First-principles data

* TlAlTe2 (I4/mcm): DFT (PBE) crystal density 6.21 g/cm^3, formation energy ΔEcp relative to the most competing phases -61 meV atom⁻¹, E_coh per atom 3.03 eV/atom
* BaAu7As (P4/nmm): r2SCAN meta-GGA crystal density 13.94 g/cm^3, formation energy ΔEcp relative to the most competing phases 50 meV atom⁻¹, E_coh per atom 3.52 eV/atom, D(EF) 0.35 per eV per atom
* NbHfC2 (R-3m): r2SCAN meta-GGA crystal density 10.38 g/cm^3, formation energy ΔEcp relative to the most competing phases -17 meV atom⁻¹, E_coh per atom 7.89 eV/atom, D(EF) 0.31 per eV per atom
* Zn3MgTe4 (I-42m): r2SCAN meta-GGA crystal density 5.09 g/cm^3, formation energy ΔEcp relative to the most competing phases 12 meV atom⁻¹
* LiIr2B2 (I4/mmm): r2SCAN meta-GGA crystal density 11.98 g/cm^3, formation energy ΔEcp relative to the most competing phases 94 meV atom⁻¹, E_coh per atom 6.00 eV/atom, D(EF) 0.42 per eV per atom
* YNaTe2 (Fd-3m): DFT (PBE) crystal density 4.78 g/cm^3, formation energy ΔEcp relative to the most competing phases -80 meV atom⁻¹, E_coh per atom 3.86 eV/atom
* half-Heusler SnPdTi: r2SCAN meta-GGA crystal density 7.72 g/cm^3, formation energy ΔEcp relative to the most competing phases -104 meV atom⁻¹, E_coh per atom 4.65 eV/atom
* GaTi5Y2Ge2 (I4/mmm): DFT (PBE) crystal density 5.49 g/cm^3, formation energy ΔEcp relative to the most competing phases 23 meV atom⁻¹, E_coh per atom 5.02 eV/atom, D(EF) 1.35 per eV per atom
* GaYBa2Te5 (P-1): r2SCAN meta-GGA crystal density 5.44 g/cm^3, formation energy ΔEcp relative to the most competing phases 11 meV atom⁻¹, E_coh per atom 4.04 eV/atom
* Ba3K2S6 (Pmm2): r²SCAN+rVV10 crystal density 3.38 g/cm^3, formation energy ΔEcp relative to the most competing phases 38 meV atom⁻¹, E_coh per atom 4.19 eV/atom
* Pb2Rb2Se3 (C2/c): r²SCAN+rVV10 crystal density 5.29 g/cm^3, formation energy ΔEcp relative to the most competing phases 31 meV atom⁻¹, E_coh per atom 3.20 eV/atom
* thallous chloride (Cmcm): r²SCAN+rVV10 crystal density 6.78 g/cm^3, formation energy ΔEcp relative to the most competing phases 14 meV atom⁻¹, E_coh per atom 3.03 eV/atom; vs lab value: TlCl (Pm-3m): cohesive energy 121.7 kcal/mol; TlCl (cubic, Pm-3m): density 7 g/cm³ (293 K)